DFT results

r2SCAN+rVV10 gives AgSr₂N (R3m) an Ag-site V_zz of 6.56 ×10²¹ V/m², a quadrupole asymmetry parameter for silver of 0.00, a N-site V_zz of 1.28 ×10²¹ V/m², a quadrupole asymmetry parameter for nitrogen of 0.00, a magnitude of the N quadrupole coupling constant of 0.633 MHz and a highest pure quadrupole resonance frequency of nitrogen of 0.475 MHz.
DFT-HSE06 predicts that KTl3Be2F8 (P-3m1) has a calculated direct gap E_g^dir of 5.72 eV, a calculated energy gap including spin-orbit interaction of 5.46 eV and a calculated lowest direct bandgap including spin-orbit interaction of 5.52 eV.
r2SCAN+U gives WP₃O₉ (Cc) a hole band mass in a direction inclined at 3° to [001] of 5.2 mₑ, a hole effective mass m_h* at 3° from the (100) normal of 10 mₑ and a m*_h,b of 15 mₑ.
DFT-r2SCAN predicts that MnRh2Cu (P4/mmm) has a mean atoms-in-molecules (AIM) charge on Mn of 0.85 e, a mean atoms-in-molecules (AIM) charge on Rh of -0.46 e and a mean atoms-in-molecules (AIM) charge on Cu of 0.08 e.
DFT-r2SCAN gives ordered ZnTe₀.₅S₀.₅ (Cm) a zinc 3d occupation number per atom of 10, a band center ε_3d − E_VBM of occupied Zn states of -6.94 eV, a tellurium 5s occupation number per atom of 1.9, a band center ε_5s − E_VBM of occupied Te states of -11.15 eV, a tellurium 5p occupation number per atom of 5.1 and a band center ε_5p − E_VBM of occupied Te states of -2.37 eV.
DFT-r2SCAN predicts that Cr₂Na₂SiS₆ (C2/m) has a Na-site V_zz of -0.54 ×10²¹ V/m², a quadrupole asymmetry parameter for sodium of 0.07, a magnitude of the Na quadrupole coupling constant of 1.35 MHz, a highest pure quadrupole resonance frequency of sodium of 0.677 MHz, a Cr-site V_zz of 0.73 ×10²¹ V/m² and a quadrupole asymmetry parameter for chromium of 0.57.
DFT-r2SCAN predicts that Ta₃C (Pmmn) has an average Bader volume per Ta atom of 16.4 Å³ and an average Bader volume per C atom of 11.1 Å³.
DFT-r2SCAN predicts that Sc4In3Al (P4/mmm) has a ρλ figure of merit along the worst transport axis of 23.1 ×10⁻¹⁶ Ω m².
DFT-r2SCAN gives MnNiCu2 (P4/mmm) an average Bader volume per Mn atom of 10.8 Å³, an average Bader volume per Ni atom of 12.4 Å³ and an average Bader volume per Cu atom of 12.2 Å³.
DFT-r2SCAN predicts that NiSbAs (P2/m) has a perceptual lightness L* of 82, a redness (a*) of -1, a CIE 1976 b* coordinate of 0.00 and a chroma (C*_ab) of 1.
DFT-r2SCAN predicts that Ga₂Pd₅YLa (P4/mmm) has an average Bader volume per La atom of 18.6 Å³, an average Bader volume per Y atom of 16.1 Å³, an average Bader volume per Pd atom of 19.8 Å³ and an average Bader volume per Ga atom of 16.3 Å³.
DFT-r2SCAN gives PtRhFeW (I4̄m2) a perceptual lightness L* of 81, a redness (a*) of 0.00, a CIE 1976 b* coordinate of 0.00 and a chroma (C*_ab) of 0.00.
r2SCAN + spin-orbit coupling predicts that Co₆Sc₁₂Te (Im3̄) has an orbital moment per Co atom (M ∥ a) of 0.022 Bohr magnetons.
r2SCAN+U gives La2MgMoO6 (P-1) a mean combined spin moment of each Mo atom and the polarization it induces of 2 Bohr magnetons.
DFT-r2SCAN predicts that Am₂O₂Se (P3̄m1) has an unscreened Drude plasma energy of 1.35 eV, a minimum unscreened plasma energy over polarizations of 1.24 eV, a lowest plasmon frequency of 13.85 eV, an α_s (opaque sample) of 77 %, a daylight transmittance of a 10 nm film of 92 % and a hyperbolic bandwidth of 0.00 eV.
DFT-r2SCAN predicts that Ag₅ZrMg₄ (P4/mmm) has a logarithmic volume derivative of the magnetic moment of 0.45 and a bulk modulus of elasticity of 76.6 GPa.
DFT-r2SCAN predicts that Ir₃Rh₃Cr₂ (P6̄m2) has a D(E_F) of 0.89 per eV per atom.
r2SCAN+rVV10 gives ordered HgTe₀.₅S₀.₅ (P4̄m2) a mercury 5d occupation number per atom of 10, a normalized first moment of the occupied Hg 5d projected density of states about E_F of -6.92 eV, a tellurium 5s occupation number per atom of 1.9, a normalized first moment of the occupied Te 5s projected density of states about E_F of -11.25 eV, a tellurium 5p occupation number per atom of 4.8 and a normalized first moment of the occupied Te 5p projected density of states about E_F of -2.37 eV.
DFT-r2SCAN predicts that NiMnSi (P6̄2m) has a perceptual lightness L* of 74, a redness (a*) of 1, a CIE 1976 b* coordinate of -2 and a chroma (C*_ab) of 2.
r2SCAN+U predicts that FeS₂O₈ (P1) has a stiffness coefficient c44 of 22.5 GPa, a stiffness coefficient c55 of 21.3 GPa, a stiffness coefficient c66 of 28.1 GPa, a stiffness coefficient c14 of 4.5 GPa, a stiffness coefficient c15 of 3.4 GPa and a stiffness coefficient c16 of 1.3 GPa.
DFT-r2SCAN predicts that NiCo₂Y₂B₆ (Cmmm) has a volume of 10.4 A^3/atom.
r2SCAN+U gives CrSiO₃ (C2/c) an E_form of -2.55 eV per atom.
DFT-r2SCAN gives Co₄ZrMg (F4̄3m) a calculated density of 7.20 g/cm^3.
DFT-r2SCAN gives ScMn₂Li₃Se₆ (C2/m) a volume of 19.5 A^3/atom.
DFT-r2SCAN predicts that Zn2NF (Pna21) has an electron effective mass of 0.38 mₑ.
DFT-r2SCAN predicts that Sn-119 Moessbauer spectrometry of Sn₂BaO₃ (Pnn2) has a mean isomer shift δ with respect to CaSnO₃ or SnO₂ of 2.22 mm/s.
DFT-r2SCAN predicts that PtRu (R3̄m) has a ruthenium 4d occupation number per atom of 7.1, a normalized first moment of the occupied Ru 4d projected density of states about E_F of -3.22 eV, a platinum 5d occupation number per atom of 8.9 and a normalized first moment of the occupied Pt 5d projected density of states about E_F of -3.71 eV.
DFT-HSE06 predicts that C₁₇H₁₈FeO (P1) has a calculated direct gap E_g^dir of 3.39 eV and a calculated energy gap including spin-orbit interaction of 3.35 eV.
r2SCAN+rVV10 gives AsTe2 (Pnma) a mean atoms-in-molecules (AIM) charge on As of 0.09 e and a mean atoms-in-molecules (AIM) charge on Te of -0.05 e.
DFT-r2SCAN predicts that MnYGe (Pnma) has an absorptive part of the interband relative permittivity at 0.5 eV of 33, an absorptive part of the interband relative permittivity at 0.75 eV of 25, an absorptive part of the interband relative permittivity at 1 eV of 24, an absorptive part of the interband relative permittivity at 1.25 eV of 21, an absorptive part of the interband relative permittivity at 1.5 eV of 19 and an absorptive part of the interband relative permittivity at 2 eV of 18.
r2SCAN+U gives K2UF6 (P-62m) a CB1–CB2 separation within the CBM spin channel of 0.00 eV, a DOS effective mass m*_DOS (holes) of 39 mₑ, an effective DOS N_v (T = 300 K) of 6.1e+21 cm⁻³ and an energy separation to the next valence band of the same spin of 0.08 eV.
r2SCAN+U+rVV10 shifted to the HSE06 gap gives CoNiKCl₆ (P312) an optical absorption edge at 1 μm⁻¹ (direct transitions only) of 3.33 eV, a calculated optical absorption onset relative to E_g of 0.09 eV, an optical absorption edge at 10 μm⁻¹ (direct transitions only) of 3.57 eV, an absorption coefficient at 589 nm from direct transitions of 0.00 per μm and a theoretical maximum power conversion efficiency of a 0.5 μm thick solar cell from direct absorption of 2.0 %.